First-principles data

hybrid DFT (HSE06) predicts that Ba6F26Zn7 in C2/m, no. 12 has an optical dielectric constant of 2.37, a n of 1.54, a linear birefringence of 0.010, a normal-incidence reflectance below the band gap of 0.045 and an electronic polarizability of 41.1 Å³ per formula unit.